Computed values

formula, symmetry, case, functional, calculated lowest direct band-gap energy E_dir [eV]
ordered Ge0.25Si0.75, "P3m1, no. 156", "(11-20) surface plane, 7.7 Å film with H-terminated surfaces", DFT-PBEsol, 1.988